{"compound": "ordered Ga0.5Al0.5As", "space_group": "P1, triclinic", "system": "S_As defect (site 4 of 4), substituted fraction x = 1/16", "method": "optB88-vdW", "remark": "doubtful: it includes the strain energy of another functional's geometry", "energy of substitution [eV]": -0.05}
{"compound": "CdCr2Se4", "space_group": "I41/amd", "system": "Au substituting for Cd, 1 in 4", "experimental value": "undoped CdCr2Se4 (spinel, Fd-3m): optical gap 1.35 eV (190 K, optical absorption edge)", "method": "HSEsol", "remark": "doubtful: the moment doesn't fit the electron count, so bands are partly filled on this k-mesh", "computed largest spacing between adjacent energy levels near the Fermi level [eV]": 0.860, "computed gap between the highest occupied and lowest unoccupied levels [eV]": 0.000, "cell spin magnetic moment [μB]": 23.5, "maximum local spin moment [μB]": 3.182}
{"compound": "ordered ThSe0.5S2.5", "space_group": "Pm, monoclinic", "method": "r²SCAN+D3(BJ)", "remark": "doubtful", "electron effective mass [mₑ]": 0.57}
{"compound": "ordered Si0.125Ge0.875", "space_group": "P-43m, cubic", "method": "GFN1-xTB (tight binding)", "mean atomic volume [Å3/atom]": 24.0}
{"compound": "Li3As", "space_group": "P6/mmm, hexagonal", "system": "(11-20)-oriented surface, t_film = 11.3 Å", "method": "PBEsol", "remark": "doubtful: it includes the strain energy of another functional's geometry", "surface energy [J m⁻²]": 0.56}
{"compound": "CoCu", "space_group": "P2/m, monoclinic", "method": "MEAM (force field)", "remark": "without LO-TO splitting", "highest Γ-point phonon frequency [1/cm]": 246}
{"compound": "Cu3Mg3P4", "space_group": "P-43m, cubic", "method": "PBEsol", "ΔEf [eV atom⁻¹]": -0.21}
{"compound": "TiCu", "space_group": "P-6m2", "system": "(11-20) surface, 7.9 Å film", "method": "PBE", "remark": "doubtful: it includes the strain energy of another functional's geometry", "surface energy [J m⁻²]": 1.51}
{"compound": "T′-phase La2CuO4", "method": "PBEsol", "ΔEf [eV atom⁻¹]": -2.73}
{"compound": "Heusler TiRu2Al", "system": "(110)-oriented surface, t_film = 12.8 Å", "method": "LDA", "remark": "doubtful: it includes the strain energy of another functional's geometry", "surface energy [J m⁻²]": 2.66}
{"compound": "Li3SbS3", "space_group": "R-3, rhombohedral", "method": "PBE0@PBE", "computed largest spacing between adjacent energy levels near the Fermi level [eV]": 3.378, "computed gap between the highest occupied and lowest unoccupied levels [eV]": 3.378}
{"compound": "SnGe3Si2N8", "space_group": "R3m", "system": "neutral N vacancy (next to 3 Ge and 1 Sn), 28-atom cell, from the pure elements", "method": "PET-OMat-S (machine-learned potential)", "formation energy E_f [eV]": 0.94}